Simulation summary

Calculations on Zn$_4$SiTe$_6$ (P$\bar{4}$2m, tetragonal) with r2SCAN+rVV10 yield an E$_f$ of -0.39 eV/atom.